Calculated properties

Task: estimate the r2SCAN ΔSCF on r2SCAN+rVV10 geometries result for a Ru atom (in C14H17Ru; bonded to 10 C) of the adsorbed product of the step Ru(EtCp)2 → C14H17Ru* + H* (Ru(EtCp)2 dissociates at a C-H bond of an ethyl's CH3) on pristine Ru(0001) (adsorbed at an areal density of 0.99/nm²) (remark: its lab check passed, but had no case like this; the product may have lower forms; a charge-transfer final state, so the main line may lie higher; less sure for a transition metal in a compound).
Answer: EB(Ru 3d5/2) (EF = 0, calibrated to one experimental line) 280.44 eV, ΔBE(Ru 3d5/2) vs. the substrate peak 0.44 eV and final-state term of ΔEB(Ru 3d5/2) relative to the substrate peak 0.84 eV

Q: What does r2SCAN ΔSCF on r2SCAN+rVV10 geometries give for a surface Ru atom (bonded to 6 Al and 4 Ru, and to Sn of the adsorbate; level with the adsorbate-free surface's top heavy atom) beside reacted SnCl4 (split into Cl2Sn (on Ru) and 2 × Cl (on Al and Ru)) on bare RuAl (110) substrate (adsorbed at an areal density of 1.00/nm²) (remark: its lab check passed, but had no case like this; its calibration, in a metal, may not carry over; other products may be lower)?
A: The EB(Ru 3d5/2) (EF = 0, calibrated to one experimental line) is 278.82 eV.